DFT results

Q: What does transition-state theory on optB88-vdW//r2SCAN+rVV10 give for triethylaluminium adsorbed on SiOCH, modeled as methylated amorphous SiO2 with 2.8 Si-CH3 and 1.4 OH per nm² (1.45 nm² periodic slab, gas held at 10 Pa) (remark: not checked against measurements; one patch of a glass that a learned potential made; the slab may have a lower form)?
A: The log10(equilibrium coverage) of the molecularly adsorbed species at 250 °C, as a fraction of sites and with reactions neglected is -4.3.

Task: estimate the transition-state theory on optB88-vdW//r2SCAN+rVV10 result for MoF6 adsorbed on amorphous HfO2 film surface with an areal OH density of 6.7/nm² (1.19 nm² periodic slab, gas held at 10 Pa) (remark: not checked against measurements; includes a rearrangement of the surface; one patch of a glass that a learned potential made).
Answer: log10(equilibrium coverage) of the molecularly adsorbed species at 250 °C, as a fraction of sites and with reactions neglected 0.0

Task: estimate the transition-state theory on rev-vdW-DF2//r2SCAN+rVV10 result for tricarbonyl(2,3-dimethylbutadiene)ruthenium adsorbed on a full inhibitor layer of butylphosphonic acid (bound by BuPO3H2 → PC4H10O3* + ½ H2; 5.6 per nm²), less one molecule per cell, on TiN(100) (clean surface) (1.78 nm² periodic slab, gas held at 10 Pa) (remark: not checked against measurements; its electronic state is in doubt; with estimated vibrations).
Answer: log10(equilibrium coverage) of the molecularly adsorbed species at 250 °C, as a fraction of sites and with reactions neglected -10.9

Task: estimate the transition-state theory on rev-vdW-DF2//r2SCAN+rVV10 result for Mo(CO)6 adsorbed on a full inhibitor layer of acetic acid (bound by AcOH + NH2* → C2H3O2* + NH3; 4.3 per nm²) on amorphous Si3N4 with surface densities of 4.3 NH2 and 4.3 NH per nm² (1.16 nm² periodic slab, gas held at 10 Pa) (remark: not checked against measurements; one patch of a glass that a learned potential made; the slab has a lower form; with estimated vibrations).
Answer: log10(equilibrium coverage) of the molecularly adsorbed species at 250 °C, as a fraction of sites and with reactions neglected -8.5